Computed values

wurtzite GaN (P63mc), Pt on Ga's site, charge +1, spin 1, about Cs symmetry, nucleus: Pt with 4 N at 1.99 to 2.11 Å, part of the defect and with the most spin | DD-PBE0 on HSE06 geometries (remark: transition-metal guests' couplings missed their lab check; the ground state is unsure; the orbital term is left out, and may be large) | axial ¹⁹⁵Pt hyperfine coupling b (A∥ = a + 2b): -168 MHz